B substituting for Si at the coincidence interface of Si-terminated NiSi2(111) with Ti-terminated TiN(111), substituting on the most compressed Si site, one solute atom per 0.88 nm², matched at 7:12 surface cells, rotated by 10.9°, TiN strained by -2.8% and -2.8% / r²SCAN (remark: not checked against measurements; an idealized interface, with no sites tried inside the TiN) / bulk-to-segregation-site energy difference for the solute, substitutional in bulk NiSi<sub>2</sub> as reference (negative = exothermic segregation) -0.01 eV
Cu at a Si site of the [001] Σ5 (310) symmetric tilt grain boundary in C1 (CaF2-type) NiSi<sub>2</sub>, substituting for Si 1.2 Å from the boundary plane, one solute atom per 0.92 nm² / r²SCAN (remark: not checked against measurements) / bulk-to-segregation-site energy difference for the solute, substitutional in bulk NiSi<sub>2</sub> as reference (negative = exothermic segregation) 0.42 eV
Cl substituting for Ni at the metastable form of the coincidence interface of Si-terminated NiSi2(111) with O-terminated α-quartz SiO2(0001), one solute atom per 0.88 nm², matched at 7:4 surface cells, rotated by 19.1°, SiO2 strained by 2.4% and 2.4% / RPBE (remark: not checked against measurements; an idealized interface, with no sites tried inside the SiO2; the partner has distorted; the clean interface may be only metastable; a lower, rearranged form isn't counted; the solute relaxes over 1 Å off that site) / lowest segregation energy, referenced to a substitutional site in bulk NiSi<sub>2</sub> (negative values favour segregation) -4.78 eV